Computed values

formula, symmetry, method, remark, "speed of sound (longitudinal, polycrystalline) [km s⁻¹]", polycrystalline transverse sound velocity [km s⁻¹], Debye temperature from elastic constants [K]
GaAl2As3, Pmn21, DFT (PBEsol), -, 5.451, 3.104, 362.3
intermetallic YZrLi2, "Fm-3m, cubic", SevenNet-l3i5 (machine-learned potential), -, 4.374, 2.432, 286.0
tin lead oxide (Sn3PbO8), "Pm, monoclinic", DFT (PBEsol), -, 4.843, 2.575, 372.9
Mn3WMo2Nb3Ta3, "Imm2, orthorhombic", DFT (PBEsol), -, 5.512, 2.859, 384.7
tantalum gallium silicide (Ta6GaSi), "Pm-3, cubic", PET-OMat-S (machine-learned potential), -, 4.234, 1.915, 249.0
In3BP3Sb, Amm2, DFT (PBEsol), -, 4.824, 2.665, 309.4
YLaIrZn, F-43m, MACE-MPA-0 (machine-learned potential), -, 3.658, 1.700, 200.7
intermetallic Ti2FeSn3, "Cmmm, orthorhombic", DFT (r2SCAN), not the ground state; doubtful, 4.644, 2.571, 307.2